Simulation summary

We ran DFT (r2SCAN) on In at the [1-100](11-21) STGB in hcp Ru (tilt axis [1-100], boundary plane (11-21)) (Ru substitutional site, 1.9 Å off the boundary plane, 1 solute/0.84 nm²) (remark: this method missed its lab check) and found that its energy change on moving the solute from a substitutional site in bulk Ru to the segregation site is -0.36 eV.